DFT results

PBEsol run on Cd7HgSe6Te2 (Amm2), Cl substituting for Se (site 4 of 4), 1 in 12 finished: substitutional energy = 0.22 eV